We ran r2SCAN with HSE06 band edges on a zirconium atom occupying a dysprosium lattice site in hexagonal Ag1 Dy3 Ge1 S7 (P63) (defect formation energy minimized over growth conditions) and found that its defect formation energy E^f for a mid-gap Fermi level is 0.98 eV. When a holmium atom occupying a zirconium lattice site in 1T-ZrSe2 (defect formation energy minimized over growth conditions) is calculated with r2SCAN+rVV10 with HSE06 band edges, the defect formation energy E^f for a mid-gap Fermi level is 0.55 eV. When a vacancy on the francium sublattice in trigonal Fr3 Lu1 O8 P2 (P-3m1) (defect at 2d (1/3, 2/3, 0.23), optimal synthesis conditions for its formation) is calculated with r2SCAN with HSE06 band edges (remark: further charges may be stable), the defect formation energy E^f for a mid-gap Fermi level is -0.63 eV. When a nitrogen atom occupying an oxygen lattice site in orthorhombic F1 O5 Se1 Sr1 V1 (Pbca) (Wyckoff position 8c at (0.23, 0.04, 0.06), growth conditions giving the defect its lowest formation energy) is calculated with r2SCAN with HSE06 band edges (remark: further charges may be stable), the defect formation energy E^f for a mid-gap Fermi level is 4.13 eV. We ran r2SCAN with HSE06 band edges on antisite silver on the mercury sublattice in tetragonal Ag1 Cu1 Hg1 Se4 Si1 (I-4) (defect formation energy minimized over growth conditions) and found that its defect formation energy E^f for a mid-gap Fermi level is 0.33 eV. When a vacancy on the selenium sublattice in monoclinic Al1 Cu1 Se1 Te1 (Cc) (defect formation energy minimized over growth conditions) is calculated with r2SCAN with HSE06 band edges, the defect formation energy E^f for a mid-gap Fermi level is 2.46 eV. We ran r2SCAN with HSE06 band edges on a vacancy on the titanium sublattice in orthorhombic titanium tin oxide Ti3SnO8 (Immm) (at (0, 0, 0) on Wyckoff site 2a, growth optimized to form this defect) (remark: further charges may be stable; By its imaginary polar vibration the perfect crystal would distort at 0 K, and these numbers are for the undistorted form) and found that its defect formation energy E^f for a mid-gap Fermi level is 3.69 eV. When the hydrogen interstitial in tetragonal cadmium zinc selenide CdZn4Se5 (I-4m2) (defect formation energy minimized over growth conditions) is calculated with r2SCAN with HSE06 band edges, the defect formation energy E^f for a mid-gap Fermi level is 1.82 eV.